DFT results

* FeCoSb (F$\bar{4}$3m), double counting: fixed, kelvin: 600: r²SCAN+DMFT at 600 K with a fixed double counting, paramagnetic DMFT spectral gap in the paramagnetic state 0.0 eV, maximum persistent local moment μ$_{loc}$ (one Cartesian component, paramagnetic DMFT) 2.50 μ_B, maximum DMFT instantaneous local moment √⟨m_z²⟩ 2.74 μ_B
* K23Tl(CN2)12 (Cm): r²SCAN mass density 2.44 g/cc, formation energy with respect to competing phases 7 meV per atom, cohesive energy E$_c$ 4.37 eV per atom
* Ba$_2$Pd$_3$PtTl$_2$In$_2$(10$\bar{1}$) surface (Pm): r²SCAN specific surface energy 0.74 J m⁻²
* Sc$_3$AlO$_6$ (Ia$\bar{3}$): HSE06 volume per atom 11.0 Å³/atom